First-principles data

Compound	Symmetry	Case	Theory	Electron affinity (EA) [eV]
ordered Si₀.₅Ge₀.₂₅Sn₀.₂₅(112̄0)	P3m1, no. 156	4.1 Å film, hydrogen-capped	HSEsol	2.43